Computed values

transition-state theory on HSE06-D3(BJ)//r2SCAN+rVV10 run on α-cristobalite SiO2(101) with a single-silanol surface concentration of 4.9 × 10¹⁴ cm⁻², reaction O-In(NMe2)2* + H2O → O-In(NMe2)(OH)* + HNMe2 (co-reactant's ligand exchange; following O-H* + In(NMe2)3 → O-In(NMe2)2* + HNMe2; the grafted In is bonded to one O and one OH of the surface), computational cell spanning 1.63 nm^2 (remark: r2SCAN+rVV10 missed its lab check on barriers; a barrierless path may exist; a lower path may exist; the products lie above the transition state; the starting surface has a lower form) finished: log10(k/s⁻¹) from the adsorbed state at 100 °C = 10.0, log10(k/s⁻¹) from the adsorbed state at 200 °C = 10.6, log10(k/s⁻¹) from the adsorbed state at 300 °C = 11.0, log10(k/s⁻¹) from the adsorbed state at 400 °C = 11.3
PBEsol ΔSCF on r2SCAN+rVV10 geometries run on bare Cu(111) surface, B atom (in BI; bonded to I, and to 3 Cu of the surface) of reacted BI3 (split into BI (on Cu) and 2 × I (on Cu)), at a coverage of 1.14/nm² (remark: its lab check passed, but had no case like this; other products may be lower) finished: B 1s BE (vs. EF, one-point calibration to experiment) = 189.44 eV
HSE06 on r2SCAN geometries run on amorphous oxide of In and Zn in the atomic ratio 1:2, O atom (bonded to 1 In and 2 Zn; 3.83 Å from the defect) at interstitial H (charge +1; as a hydroxyl; nearest metals Zn at 2.5 Å, Zn at 2.5 Å, Zn at 2.7 Å, Zn at 2.7 Å and In at 2.8 Å) (remark: such values missed their lab check; a learned potential made the glass) finished: oxygen-17 quadrupolar coupling C_Q = 4.51 MHz
r2SCAN-D4/SMD//B3LYP-D4 run on transformation of H2O plus Zn(OH)(TeH)(H2O)2 into Zn(OH)2(H2O)2 plus TeH2 under aqueous conditions, 1 M in pure H2O, no dissociation, no explicit solvent waters (remark: checked against only a few measurements) finished: ΔG at 25 °C = 69.7 kJ/mol
HSE06 on r2SCAN+rVV10 geometries run on monoclinic (P21/c) HfO2 with Sc on 3.12% of cation sites and H on 1.56% of anion sites, no applied stress, one SQS realization with cell contents Hf31ScO63H (remark: not checked against measurements) finished: E_HOMO − E_HOMO(polar Pca2_1 phase), anion-aligned = 0.01 eV, E_CBM − E_CBM(polar Pca21 phase), aligned at the anions = -0.22 eV
r²SCAN run on wurtzite AlN (P63mc), S on N's site next to a vacancy of N, in its lowest form at each charge (remark: not checked against measurements) finished: acceptor ionization energy (−/0) = 4.27 eV, pressure coefficient of ε(0/-1) − EV = 7 meV/GPa, pressure coefficient of EC − ε(0/-1) = 35 meV/GPa
rev-vdW-DF2 run on solid Fe(C7H3N2)(C5H5) (C7H3N2 has SMILES N#CC1=CC=CC1=C=[N-]), molecular crystal, sp. gr. P21/m, Z(primitive) = 2 (remark: this method missed its lab check on differences between like compounds; melting and decomposition are ignored; this method overstates metal-organics' vapor pressures, on average over tenfold; this functional's sublimation energies depend on the pseudopotentials) finished: log10 VP (Pa, 25 °C) = -4.0, log10 VP (Pa, 100 °C) = 0.0, log10 VP (Pa, 150 °C) = 1.8, log10 VP (Pa, 200 °C) = 3.3, sublimation point at 1 Torr = 432 K
r²SCAN run on wurtzite zinc(II) oxide (P63mc), substitutional P impurity at the O site (P_O), spin-polarized, total moment 1 μB at charge state 0 and 0 μB at charge state -1 (remark: such values missed their lab check) finished: lattice relaxation energy in charge state 0, starting from the relaxed structure of charge state -1 = 0.50 eV, mean number of phonons emitted (Huang–Rhys factor) on relaxing in charge state 0 from the charge -1 geometry = 17, effective phonon energy ħΩ in charge state 0, along the 0/-1 configuration coordinate = 21 meV, lattice relaxation energy in charge state -1, starting from the relaxed structure of charge state 0 = 0.52 eV, mean number of phonons emitted (Huang–Rhys factor) on relaxing in charge state -1 from the charge 0 geometry = 17, effective phonon energy ħΩ in charge state -1, along the 0/-1 configuration coordinate = 22 meV
r²SCAN run on wurtzite gallium(III) nitride (P63mc), In-Be pair (In_Ga–Be_i), charge +2, atom: Be with 3 N at 1.63 to 1.67 Å and 5 Ga at 2.24 to 2.57 Å, part of the defect finished: ground-state Bader charge of Be = 1.68 e
PBEsol on rescaled r2SCAN geometries run on OsAl (Pm-3m), free-standing 2.97 nm thick (110) film, 14 atomic layers thick, [001] transport direction, T = 300 K (remark: not checked against measurements) finished: ballistic conductance per width G/W at -0.2 eV relative to the Fermi level = 45.1 G₀/nm, ballistic conductance per width G/W at -0.1 eV relative to the Fermi level = 44.8 G₀/nm, ballistic conductance per width G/W at +0.1 eV relative to the Fermi level = 43.2 G₀/nm, ballistic conductance per width G/W at +0.2 eV relative to the Fermi level = 39.2 G₀/nm
r2SCAN on HSE06 geometries run on monoclinic hafnia (P21/c), Ba-Ta pair (Ba_Hf–Ta_Hf), charge 0, spin 1/2, about C1 symmetry, nucleus: O with 1 O at 2.04 Å and 4 Hf at 2.13 to 2.77 Å, with the most spin (remark: this charge is never the stable one; in a test radical the isotropic part was over 25% off the all-electron value) finished: ¹⁷O hyperfine coupling (Axx + Ayy + Azz)/3 = -109 MHz, electron–nuclear dipolar coupling constant T for ¹⁷O (A∥ = A_iso + 2T) = -83.8 MHz
binary-encounter-Bethe (BEB) theory on Hartree-Fock orbitals with an ωB97M-V threshold run on gaseous Sn(nBu)Cl2, name: butyldichlorotin (remark: this method missed its lab check) finished: maximum total electron-impact ionization cross section = 20.3 Å²
PBEsol run on halite-structured AlN with a cation-site Zn occupancy of 4.17% and an anion-site O occupancy of 4.17%, no applied stress, one SQS realization with cell contents Al46Zn2N46O2 (remark: not checked against measurements) finished: unit-cell parameter a = 4.057 angstrom
HSE06-D3//r2SCAN+rVV10 run on ClF3 on the bare Y2O3(111) surface, bixbyite structure, coverage 0.52 per nm², reacted: split into F2Cl (on Y) and F (on Y), 1 Cl-F bond opened (remark: not checked against measurements; the program warned about an electronic state; the gap nearly closes, so it's sensitive to the cell and method) finished: reaction energy for chemisorption from the gas, with reaction at the surface (negative = exothermic) = -3.79 eV
HSE06 on r2SCAN geometries run on amorphous phase of In-Ga-Zn-O with 10:1:1 cation stoichiometry, O atom (bonded to 3 In and 1 Ga; 3.09 Å from the defect) at an O vacancy (charge 0; the missing O was bonded to 2 In and 1 Ga; nearest metals Ga at 1.5 Å, In at 1.6 Å, In at 2.3 Å, In at 3.2 Å and In at 3.5 Å) (remark: such values missed their lab check; a learned potential made the glass) finished: oxygen-17 quadrupolar coupling C_Q = -3.69 MHz
DD-PBE0 + transition-state theory with r2SCAN prefactors run on V_O defect in amorphous In-Zn oxide, In/Zn = 1/1, structure 3, 162 atoms per cell (remark: a learned potential made the glass; not checked against measurements; corrected for the glass's own relaxation) finished: log₁₀ Dq (cm² s⁻¹), q = +2, at 100 °C = -16.6, log₁₀ Dq (cm² s⁻¹), q = +2, at 200 °C = -13.6, log₁₀ Dq (cm² s⁻¹), q = +2, at 300 °C = -11.7
HSE06 on r2SCAN geometries run on Zn2SnO4 (P4122) doped with 3.1×10^21 cm^-3 Si on Zn sites (12.5% substitution), neutral impurity under periodic boundary conditions, site surrounded by 4 O, site-symmetry group 1, cell held at the undoped r2SCAN lattice, without spin-orbit coupling (remark: not checked against measurements; the host is distorted throughout the cell; one dopant per cell can't show mixed charge states) finished: number of free carriers each dopant contributes to the host bands = 0.00
DD-r2SCAN run on zinc-blende SiGe (F-43m), Ir on Si's site, an ordered alloy, net spin 1 μB at charge 0 and 0 μB at charge -1 (remark: the same atoms are lower as another defect; the spin is unsure; from an extrapolated curve; such barriers missed their lab check, and real ones can be far lower) finished: hole capture barrier Eb (classical, CCD, initial charge state q = -1) = 0.82 eV
harmonic transition-state theory on rev-vdW-DF2 run on CH3CH2I(ads) → CH2CH2I(ads) + H(ads) on Mo(110) at a (CH3)3CN precoverage of 2.9 nm⁻², periodic surface cell of 1.75 square nanometres (remark: this method missed its lab check on clean surfaces' barriers; an adsorbed state may be short-lived; the barrier may be too high, as the path starts above the reactants' lowest state; the path may rise further; only an estimate, as no saddle converged; further bonds break past the saddle) finished: common logarithm of the rate constant of the back reaction in s⁻¹ per site, at 300 °C and unit coverages = 4.1
harmonic transition-state theory on RPBE//rev-vdW-DF2 run on SiCl4* → SiCl3* + Cl* on Si-terminated TaSi2(10-12) with 11.8 Si/nm² preadsorbed, periodic surface cell of 1.53 square nanometres (remark: DFT didn't follow the whole path; may be too fast, as any rise to the separated fragments isn't counted; the reactant is unbound in this method, so this means little) finished: 200 °C forward rate constant, log10(k/s⁻¹) = 5.1, 300 °C forward rate constant, log10(k/s⁻¹) = 6.4, 400 °C forward rate constant, log10(k/s⁻¹) = 7.2
r²SCAN run on initially bare MgO(100), with O replaced by 2 F at 11.4 per nm², recoil ejection of Mg from the surface, momentum imparted along the outward normal to Mg lying 0.45 Å below the uppermost atom and held to the surface by 5 Mg-F bonds, 1.41 nm² surface cell at 0 K (remark: not checked against measurements) finished: frozen-geometry removal energy E_rem of neutral Mg = 13.93 eV
ωB97M-V/C-PCM//B3LYP-D4 run on Si–O bond-breaking reaction between the F⁻ ion and Si(OH)F2-OH under aqueous conditions, associative pathway, 3 additional explicit waters, etchant concentration 1 mol/L (remark: this method missed its lab check) finished: G(reactant complex) − G(separated reactants) at 25 °C = -3.5 kJ/mol, second-intermediate free energy referenced to the free reactants (adduct, 25 °C) = 57.8 kJ/mol, ΔG of the product complex vs. separated reactants (25 °C) = 9.5 kJ/mol
DD-PBE0 run on O at an interstitial site in a-Ga2O3, at a site where it rests at charge 0 as a peroxide ion, with O bonded to Ga at 1.93 Å, Ga at 1.95 Å, and O bonded to Ga at 1.93 Å, Fermi level at the conduction band minimum, against ½O2 (remark: a learned potential made the glass; not checked against measurements, and a related check on crystals missed; a single hole may be bound too weakly; one site in one model; includes a lasting rearrangement of the glass) finished: ΔEf (charge -1) = -0.81 eV
r2SCAN+rVV10 on r2SCAN geometries run on TiN (titanium mononitride) (Fm-3m), cleavage through a sheet of Sc on Ti sites in the (100) plane, Sc sheet, 2.79 per nm² or 1 per 4 primitive cells of the plane, charge-balanced cell, separation between atomic planes 2.12 Å apart, outermost atoms Ti and N on either side (remark: not checked against measurements) finished: change in the work of rigid separation from the pure host value, per scandium atom = -0.43 eV, maximum traction under rigid separation (estimated at the r2SCAN peak-traction opening) = 32.0 GPa, relative shift of the maximum traction from the pure-crystal value, estimated at the opening of maximum traction in r2SCAN = -5.7 %